We ran r2SCAN on AgGa$_{3}$Al$_{12}$ in P4/mmm and found that its shortest Al–Al distance is 2.75 Å, its shortest Ga–Ga distance is 2.75 Å and its distance between the nearest silver and gallium atoms is 2.77 Å.
When Tl$_{3}$Np$_{2}$PuS$_{6}$ in C2/m is calculated with r2SCAN+rVV10, the distance between the nearest neptunium and sulfur atoms is 2.80 Å, the distance between the nearest plutonium and sulfur atoms is 2.80 Å and the distance between the nearest thallium and sulfur atoms is 3.23 Å.
When Hf8Zr3 in R-3m is calculated with r2SCAN, the shortest Hf–Hf distance is 3.14 Å and the shortest Zr–Zr distance is 3.18 Å.
We ran r2SCAN on Ra$_{2}$Mn$_{3}$Sb$_{2}$O$_{2}$ in I4/mmm and found that its distance between the nearest manganese and oxygen atoms is 2.20 Å, its distance between the nearest manganese and antimony atoms is 2.74 Å and its distance between the nearest radium and oxygen atoms is 2.84 Å.
We ran r2SCAN on ZrO$_{2}$ in C2/m and found that its distance between the nearest zirconium and oxygen atoms is 2.05 Å.
When CaLa3Y3 in P-1 is calculated with r2SCAN, the distance between the nearest lanthanum and yttrium atoms is 3.58 Å, the shortest Y–Y distance is 3.63 Å and the distance between the nearest calcium and yttrium atoms is 3.66 Å.
We ran r2SCAN on NbNiB$_{3}$ in Cmcm and found that its shortest B–B distance is 1.77 Å, its distance between the nearest nickel and boron atoms is 2.05 Å and its distance between the nearest niobium and boron atoms is 2.40 Å.
We ran r2SCAN+rVV10 on the sodium scandium bromide NaSc3Br8 in Cmc21 and found that its distance between the nearest scandium and bromine atoms is 2.67 Å and its distance between the nearest sodium and bromine atoms is 2.83 Å.
We ran r2SCAN on Zr8Si in I4/mmm and found that its distance between the nearest zirconium and silicon atoms is 3.02 Å and its shortest Zr–Zr distance is 3.02 Å.
When IrS$_{2}$ in C2/m is calculated with r2SCAN, the distance between the nearest iridium and sulfur atoms is 2.30 Å.
We ran r2SCAN+rVV10 on Cs$_{4}$SnCl$_{6}$ in R-3c and found that its distance between the nearest tin and chlorine atoms is 2.85 Å and its distance between the nearest cesium and chlorine atoms is 3.40 Å.
We ran r2SCAN on Ni$_{8}$Pt$_{6}$Ga in P-1 and found that its distance between the nearest nickel and platinum atoms is 2.54 Å, its shortest Ni–Ni distance is 2.57 Å and its distance between the nearest platinum and gallium atoms is 2.57 Å.
When Ti$_{3}$PO$_{2}$ in P-3m1 is calculated with r2SCAN, the distance between the nearest titanium and oxygen atoms is 2.16 Å and the distance between the nearest titanium and phosphorus atoms is 2.46 Å.
When Mo$_{4}$SnGeC$_{2}$ in P-6m2 is calculated with r2SCAN, the distance between the nearest molybdenum and carbon atoms is 2.10 Å, the distance between the nearest molybdenum and germanium atoms is 2.65 Å and the distance between the nearest molybdenum and tin atoms is 2.95 Å.
When Y12Ni5Ga in Immm is calculated with r2SCAN, the shortest Ni–Ni distance is 2.43 Å, the distance between the nearest yttrium and nickel atoms is 2.68 Å and the distance between the nearest yttrium and gallium atoms is 3.30 Å.
When LiRa2AlS4 in P21/m is calculated with r2SCAN+rVV10, the distance between the nearest aluminum and sulfur atoms is 2.24 Å, the distance between the nearest lithium and sulfur atoms is 2.37 Å and the distance between the nearest radium and sulfur atoms is 3.24 Å.